Computed values

At the DFT (r2SCAN) level, monoclinic AuAl (space group #11) shows a states at the Fermi level per eV per atom of its element (Au 5d) of 0.050 and a states at the Fermi level per eV per atom of its element (Al 3p) of 0.22.